Computed values

formula, space group, theory, formation energy referenced to the C2/m phases of TiO2 and ZrO2 [meV/atom]
monoclinic ordered Zr0.5Ti0.5O2, Cm, GGA-PBEsol, 27.80